{"compound": "(10-10)-oriented BiPd surface", "space_group": "P6_3/mmc", "system": "3.7 Å film", "method": "DFT (PBE)", "work function [eV]": 4.6}